Calculated properties

HfO2(-111) in its monoclinic phase, terminated by 2.3 terminal and 2.3 bridging OH per square nanometre, with OH then replaced by F at a density of 3.1 per square nanometre, recoil ejection of HfF from the surface, HfF (bridging ligands included) given a 20.18 eV kick normal to and out of the surface, 6 Hf-O and 1 F-Hf bonds to the surface, Hf lying 2.01 Å below the top atom, 1.31 nm² lateral cell, 0 K, one MD run, desorbing fragment = kicked atoms with retained ligands, minus any fragments that broke loose by r2SCAN molecular dynamics (remark: may be off, as the trajectory didn't conserve energy well) → E_⊥ of the departing fragment at 135.95 fs 1.66 eV, E_⊥ of the departing fragment at 177.26 fs 1.24 eV, E_⊥ of the departing fragment at 242.12 fs 0.89 eV, E_⊥ of the departing fragment at 305.22 fs 0.63 eV, E_⊥ of the departing fragment at 385.5 fs 0.42 eV